Calculated properties

We ran r2SCAN meta-GGA on a (010)-oriented Tl5Cl3Br2 surface in C2/m, No. 12 (8.8-Å-thick slab) and found that its E_vac − E_CBM is 2.37 eV. When a 2D sheet of CdZn2Se3 in P21/m, No. 11 (2-layer-thick film) is calculated with r2SCAN+D3(BJ), the E_vac − E_CBM is 4.02 eV. We ran BEEF-vdW on the (100) surface of Ag5F4Br in I4/m (11.7 Å film) and found that its E_vac − E_CBM is 5.09 eV. When a (0001)-oriented NpBr3 surface in P63/m, No. 176 (8.7-Å-thick slab) is calculated with r2SCAN meta-GGA, the E_vac − E_CBM is 3.75 eV. We ran r2SCAN+D3(BJ) on a 2D sheet of Hf2Zr2SnS10 in C2/m, No. 12 (2-layer-thick film) and found that its E_vac − E_CBM is 5.56 eV. When a neutral missing Br atom (next to 2 Ge and 1 Pb) in a sheet of PbGe2Br6 (27 atoms per supercell) is calculated with r2SCAN meta-GGA, the E_vac − E_CBM is 4.34 eV. When a (100)-oriented Na5HCl4 surface in I4/mmm, No. 139 (7.8-Å-thick slab) is calculated with HISS, the E_vac − E_CBM is 1.47 eV. We ran r2SCAN meta-GGA on a (11-20)-oriented film of MgZn2P2 (thickness t ≈ 8 Å (ordered-cell indices)) and found that its E_vac − E_CBM is 3.46 eV. We ran r2SCAN meta-GGA on a (100)-oriented RbAu2AsS4 surface in I222, No. 23 (9.3-Å-thick slab) and found that its E_vac − E_CBM is 4.09 eV. When a (110)-oriented Al3PAs2 surface in Cmc21, No. 36 (11.9-Å-thick slab) is calculated with r2SCAN meta-GGA, the E_vac − E_CBM is 3.68 eV. When a (11-20)-oriented MgCd3Se3Te surface in P3m1, No. 156 (6.5-Å-thick slab) is calculated with HSE06 hybrid DFT, the E_vac − E_CBM is 3.54 eV. We ran DFT-LDA on a 2D sheet of HfS2Cl2 in C2/m, No. 12 (2-layer-thick film) and found that its E_vac − E_CBM is 4.58 eV. We ran r2SCAN+rVV10 on a sheet of stibnite Sb2S3 in Pnma (2 layers) and found that its E_vac − E_CBM is 4.10 eV. We ran HISS on a (100)-oriented Mg3Hg2Se5 surface in I-4m2, No. 119 (6.4-Å-thick slab) and found that its E_vac − E_CBM is 3.84 eV. When the (11-20) surface of KTaO3 in R-3 (10.9 Å film) is calculated with HISS, the E_vac − E_CBM is 1.32 eV. We ran r2SCAN meta-GGA on a (11-20)-oriented CsICl6 surface in R-3m, No. 166 (10.0-Å-thick slab) and found that its E_vac − E_CBM is 5.04 eV.